| compound | symmetry | system | functional | remark | result |
|---|---|---|---|---|---|
| rhombohedral scandium bismuth iron oxide ScBiFe2O6 | R3, #146 | titanium at the scandium position, 1 in 4 | DFT-PBE | not the ground state | electronic density of states near the Fermi level (within about 0.4 eV) 0.299 states/eV per atom; spin polarization near the Fermi level -46.10 %; total magnetization of the cell 39 μB; largest single-site spin moment (m_max) 3.657 μB |
| RbLiS | P4/nmm | - | HSE06@PBE | - | calculated bandgap energy 4.0 eV |
| rhombohedral ordered In0.5Ga0.5N | R-3m, #166 | (11-20) surface, 7.8 Å film | DFT-r2SCAN | - | surface energy σ 1.8 J/m^2 |
| trigonal tantalum tungsten molybdenum nitride TaW2MoN4 | P-3m1, #164 | vanadium at the tantalum position, 1 in 4 | DFT-PBEsol | - | substitution energy E_sub -0.3 eV |